Formula	System	Functional	Remark	Result
sapphire (Al2O3)	oxygen–silicon complex (O_i–Si_Al), charge +1, atom: Al with 6 O at 1.83 to 2.25 Å, 2.9 Å from the defect	PBEsol ΔSCF on r2SCAN geometries	such values missed their lab check, which had only other elements	Al 2p binding energy shift with respect to the pristine bulk 0.56 eV
α-cristobalite SiO2(101) with 4.9 single silanols per nm²	band of the Si-O stretch of OH bonded to Si (mixed with the bend of OH bonded to Si; motion of the slab's own bonds; 3 modes per cell) at the reacting site before the step O-H* + SiMe2(NMe2)2 → O-SiMe2(NMe2)* + HNMe2, 1.6 nm² cell	r2SCAN+rVV10	-	mean internuclear distance r of the bonds taking part in the stretch 1.630 Å; axial component of the bond's Cartesian interatomic force constant 26.3 eV/Å²; relative weight of the specified vibration in the band 54 %